| compound | system | functional | remark | result |
|---|---|---|---|---|
| unmodified copper (111) | ordered monolayer of the amine C10H6F17N (R-NH2 → RNH2*, R = 1H,1H,2H,2H-perfluorodecyl) | optB88-vdW on rev-vdW-DF2 geometries | this kind of calculation missed its lab check | molecular areal density of lowest energy per molecule (candidates 2.6, 3.04 and 3.64) 3.04 molecules/nm² |
| TiO$_{2}$ (anatase, (101) surface, no adsorbates) | ordered monolayer of the alcohol C8H18O (R-OH → RO* + H*, R = octyl, H* on a surface anion) | rev-vdW-DF2 | this kind of calculation missed its lab check; at one density or more, protons moved, so the layer isn't quite the equation's product | molecular areal density of lowest energy per molecule (candidates 2.58, 3.45 and 5.17) 5.17 molecules/nm² |
| pristine m-HfO$_{2}$(001) | ordered monolayer of the phosphonic acid C6H7O3P (R-PO(OH)2 → RPO3H* + H*, R = phenyl, H* on a surface anion) | rev-vdW-DF2 | this kind of calculation missed its lab check; at one density or more, includes a rearrangement of the surface; at one density or more, protons moved, so the layer isn't quite the equation's product | optimal packing density in terms of energy per molecule, comparing 2.53 and 3.79 2.53 molecules/nm² |
| adsorbate-free TiN(100) | ordered monolayer of the phosphonic acid C8H19O3P (R-PO(OH)2 → RPO3H* + ½ H2, R = octyl) | r2SCAN+rVV10 on rev-vdW-DF2 geometries | this kind of calculation missed its lab check | molecular areal density of lowest energy per molecule (candidates 3.2, 3.74 and 4.48) 4.48 molecules/nm² |
| adsorbate-free Cu$_{2}$O(111) | ordered monolayer of the phosphonic acid C6H7O3P (R-PO(OH)2 → RPO3H* + H*, R = phenyl, H* on a surface anion) | optB88-vdW on rev-vdW-DF2 geometries | this kind of calculation missed its lab check; a non-stoichiometric surface may be more stable; at one density or more, not every molecule is bonded to the surface; at one density or more, protons moved, so the layer isn't quite the equation's product; at one density or more, includes a rearrangement of the surface | optimal packing density in terms of energy per molecule, comparing 3.23 and 4.84 3.23 molecules/nm² |
| unmodified molybdenum (110) | ordered monolayer of the alcohol C12H26O (R-OH → RO* + ½ H2, R = dodecyl) | optB88-vdW on rev-vdW-DF2 geometries | this kind of calculation missed its lab check | molecular areal density of lowest energy per molecule (candidates 3.58, 4.09 and 4.77) 3.58 molecules/nm² |
| hydroxylated α-Al2O3(0001), with 15.3 bridging OH per nm² | ordered monolayer of the silanetriol C8H20O3Si (O-H* + R-Si(OH)3 → O-Si(OH)2R* + H2O, R = octyl) | BEEF-vdW on rev-vdW-DF2 geometries | this kind of calculation missed its lab check; the silanes aren't cross-linked | optimal packing density in terms of energy per molecule, comparing 3.41 and 5.11 3.41 molecules/nm² |
| pristine m-ZrO$_{2}$(-111) | ordered monolayer of the phosphonic acid C12H27O3P (R-PO(OH)2 → RPO3H* + H*, R = dodecyl, H* on a surface anion) | r2SCAN+rVV10 on rev-vdW-DF2 geometries | this kind of calculation missed its lab check; at one density or more, a proton has passed between the heads, so the equation gives their average form; at one density or more, protons moved, so the layer isn't quite the equation's product | optimal packing density in terms of energy per molecule, comparing 2.25 and 4.51 2.25 molecules/nm² |
| bare Ru(0001) | ordered monolayer of the carboxylic acid C9H18O2 (R-COOH → RCOO* + ½ H2, R = octyl) | rev-vdW-DF2 | this kind of calculation missed its lab check | molecular areal density of lowest energy per molecule (candidates 3.97, 4.54 and 5.29) 4.54 molecules/nm² |
| unmodified cobalt (0001) | ordered monolayer of the sulfonic acid C12H26O3S (R-SO3H → RSO3* + ½ H2, R = dodecyl) | r2SCAN+rVV10 on rev-vdW-DF2 geometries | this kind of calculation missed its lab check | molecular areal density of lowest energy per molecule (candidates 3.17, 3.81 and 4.76) 4.76 molecules/nm² |
| pristine m-WO$_{3}$(001) | ordered monolayer of the thiol C18H38S (R-SH → RS* + H*, R = octadecyl, H* on a surface anion) | r2SCAN+rVV10 on rev-vdW-DF2 geometries | this kind of calculation missed its lab check; at one density or more, protons moved, so the layer isn't quite the equation's product | optimal packing density in terms of energy per molecule, comparing 1.84 and 3.69 3.69 molecules/nm² |
| H–Si(111) (one H on each surface Si) | ordered monolayer of the alkene C20H40 (Si-H* + R-CH=CH2 → Si-CH2CH2R*, R = octadecyl) | optB88-vdW on rev-vdW-DF2 geometries | this kind of calculation missed its lab check | molecular areal density of lowest energy per molecule (candidates 3.13, 3.91 and 5.21) 3.91 molecules/nm² |
| unmodified tungsten (110) | ordered monolayer of the thiol C8H18S (R-SH → RS* + ½ H2, R = octyl) | optB88-vdW on rev-vdW-DF2 geometries | this kind of calculation missed its lab check | molecular areal density of lowest energy per molecule (candidates 3.54, 4.04 and 4.72) 4.04 molecules/nm² |
| OH-terminated α-cristobalite SiO$_{2}$(101) (single silanols, 4.9 nm⁻²) | ordered monolayer of the silanetriol C8H20O3Si (O-H* + R-Si(OH)3 → O-Si(OH)2R* + H2O, R = octyl) | rev-vdW-DF2 | this kind of calculation missed its lab check; the silanes aren't cross-linked | optimal packing density in terms of energy per molecule, comparing 2.45 and 4.9 2.45 molecules/nm² |
| bare wurtzite ZnO(10-10) | ordered monolayer of the thiol C12H26S (R-SH → RS* + H*, R = dodecyl, H* on a surface anion) | rev-vdW-DF2 | this kind of calculation missed its lab check | molecular areal density of lowest energy per molecule (candidates 2.98, 3.98 and 4.47) 2.98 molecules/nm² |
| bare Au(111) | ordered monolayer of the alkyne C10H18 (R-C≡CH → RCC* + ½ H2, R = octyl) | rev-vdW-DF2 | this kind of calculation missed its lab check; without the herringbone reconstruction | molecular areal density of lowest energy per molecule (candidates 3.92, 4.58 and 5.49) 4.58 molecules/nm² |